We ran r²SCAN on the (010) face of PtCuPSe$_{2}$ (Cmc2$_{1}$, No. 36) (Cu-terminated, with Se beneath) and found that its WF is 4.3 eV.
We ran r²SCAN on the (10$\bar{1}$1) face of δ-SnAu (P6$_{3}$/mmc, No. 194) (Au-terminated, with Sn beneath) and found that its WF is 4.6 eV.
When the (10-10) surface of Sr3Mg2In (P-3m1) (ending in Sr2MgIn over Sr2Mg2) is calculated with r²SCAN, the WF is 2.9 eV.
When the (0001) surface of Zr2VMo3 (R-3m) (ending in 3 Mo over Zr) is calculated with r²SCAN, the WF is 4.6 eV.
When the (001) face of AlGa$_{4}$Cu$_{3}$Y$_{2}$ (P$\bar{4}$m2, No. 115) (Y-terminated, with Ga beneath) is calculated with r²SCAN, the WF is 2.7 eV.
When the (100) surface of Y6Co2Zn (Immm) (ending in Y over Y and Y2Co2Zn) is calculated with r²SCAN, the WF is 2.9 eV.
When the (100) face of EuLiSb (Pnma, No. 62) (terminated by half a layer of Eu, with Li, Sb, Sb, Li, 2 Eu and Li beneath) is calculated with r2SCAN+rVV10, the WF is 2.2 eV.
When the (101) face of Sn$_{2}$AlGaSr$_{3}$ (Imm2, No. 44) (Sr-terminated, with Sn, Sr, Sn, Sr and Ga beneath) is calculated with r²SCAN, the WF is 2.6 eV.
When the (100) face of gersdorffite (nickel arsenic sulfide) (P2$_{1}$3, No. 198) (AsS-terminated, with 2 Ni beneath) is calculated with r²SCAN, the WF is 5.0 eV.
We ran r²SCAN on the (100) surface of Pt5InP (P4/mmm) (ending in half a plane of Pt2In over Pt3P) and found that its WF is 4.7 eV.
We ran r²SCAN on the (001) face of Ir$_{3}$La$_{2}$Sb$_{4}$ (Pnma, No. 62) (La-terminated, with IrSb$_{2}$ beneath) and found that its WF is 3.8 eV.
We ran r²SCAN on the (100) face of AuPt$_{3}$Mg$_{4}$ (P4/mmm, No. 123) (terminated by half a layer of Mg, with Pt$_{3}$Au beneath) and found that its WF is 3.5 eV.
When the (101) face of Hf$_{3}$B$_{4}$ (Immm, No. 71) (Hf-terminated, with B and B beneath) is calculated with r²SCAN, the WF is 3.8 eV.
We ran r²SCAN on the (0001) face of Pt$_{2}$ScLaSi$_{2}$ (P$\bar{3}$m1, No. 164) (terminated by half a layer of La, with PtSi beneath) and found that its WF is 1.7 eV.
We ran r²SCAN on the (10-10) surface of Y3Mg3PdGa2 (P-62m) (ending in half a plane of Mg over YMgPd) and found that its WF is 3.4 eV.
We ran r²SCAN on the (101) face of Co$_{4}$FeMn$_{3}$ (P4/mmm, No. 123) (Co-terminated, with Mn, Co, Mn, Co and Mn beneath) and found that its WF is 3.9 eV.
We ran r²SCAN on the (001) face of Y$_{5}$Ge$_{2}$O$_{12}$ (C2/m, No. 12) (Y-terminated, with 2 O beneath) and found that its WF is 3.3 eV.
We ran r²SCAN on the (101) face of AuCuCaSi$_{2}$ (I$\bar{4}$m2, No. 119) (terminated by half a layer of Ca, with Au beneath) and found that its WF is 2.8 eV.
When the (11$\bar{2}$0) face of PtIr$_{2}$Mg$_{3}$Y$_{3}$ (P$\bar{6}$2m, No. 189) (Mg-terminated, with 2 Y beneath) is calculated with r²SCAN, the WF is 3.0 eV.
When the (001) face of Au$_{3}$PdLa$_{2}$Ge$_{4}$ (P4mm, No. 99) (Ge-terminated, with 2 Au beneath) is calculated with r²SCAN, the WF is 4.6 eV.
When the (11-21) surface of dysprosium rhodium boride (DyRh3B2) (P6/mmm) (terminated by half a plane of Rh, with DyRh2B2 beneath) is calculated with r²SCAN, the WF is 4.2 eV.
When the (111) surface of Pt2PdSn (P4/mmm) (ending in Pt2PdSn over Pt2PdSn) is calculated with r²SCAN, the WF is 5.0 eV.
We ran r2SCAN+rVV10 on the (101) face of ScDySb (P4/nmm, No. 129) (Sb-terminated, with Sc beneath) and found that its WF is 4.2 eV.
When the (001) face of ZrYAs (I4/mmm, No. 139) (Y-terminated, with As beneath) is calculated with r²SCAN, the WF is 2.6 eV.
We ran r²SCAN on the (01-12) surface of CaMg2Ag2Sn2 (R-3m) (ending in Ca over Ag) and found that its WF is 2.9 eV.
When the (011) face of MnZrSi$_{2}$ (Immm, No. 71) (terminated by half a layer of Si, with Mn beneath) is calculated with r²SCAN, the WF is 4.3 eV.
When the (10$\bar{1}$1) face of Zn$_{17}$La$_{2}$ (R$\bar{3}$m, No. 166) (terminated by half a layer of Zn, with LaZn$_{2}$ beneath) is calculated with r²SCAN, the WF is 3.7 eV.
When the (101) surface of SrAu3Al2 (Pnma) (ending in Sr over 2 Au) is calculated with r²SCAN, the WF is 3.3 eV.
We ran r²SCAN on the (100) face of Nb$_{8}$La$_{3}$O$_{24}$ (C2/m, No. 12) (terminated by half a layer of O, with O beneath) and found that its WF is 4.8 eV.
We ran r²SCAN on the (10-14) surface of CuCrSe2 (R3m) (ending in half a plane of Cu over Se) and found that its WF is 5.1 eV.
We ran r²SCAN on the (001) face of CrB-type yttrium monosilicide (Cmcm, No. 63) (YSi-terminated, with YSi beneath) and found that its WF is 3.1 eV.
When the (100) face of infinite-layer CuSrO$_{2}$ (P4/mmm, No. 123) (terminated by half a layer of CuO, with SrO beneath) is calculated with r²SCAN, the WF is 5.0 eV.